Simulation summary

When the (11-20) face of silver chromium telluride AgCrTe2 (P-3m1, #164) (8.3-Å-thick slab) is calculated with AM05, the E_vac − EF is 4.72 eV.
When neutral interstitial Cs in vacancy-ordered double perovskite MoCs2Cl6 (36 atoms/cell) is calculated with GGA-PBEsol (remark: doubtful), the DOS near EF (about ±0.4 eV) is 0.351 states/eV per atom and the spin polarization near the Fermi level is 99.76 %.
When a (10-10) film of Nb2C (about 8 Å thick, with Ta for the outermost Nb) is calculated with GGA-PBEsol, the calculated bandgap energy is 0.00 eV.
We ran PET-OMat-S (machine-learned potential) on Rh3CuPd2 intermetallic (P-62m, #189) and found that its cell volume per atom is 14.2 A^3/atom.